DFT results

## bare (111)-oriented silver surface, ordered monolayer of the amine C8H19N (R-NH2 → RNH2*, R = octyl), 3.97 molecules/nm², 2 per cell
BEEF-vdW on rev-vdW-DF2 geometries results
remark: not checked against measurements; not every molecule is bonded to the surface
energy change per molecule on reaction of the gas with the uncoated surface (negative if energy is released): -0.74 eV